Calculated properties

| formula | space group | case | theory | dilatation ΔV/V [%] |
|---|---|---|---|---|
| MoTiCSi | R3m | at 6 GPa | DFT-r2SCAN | -3.033 |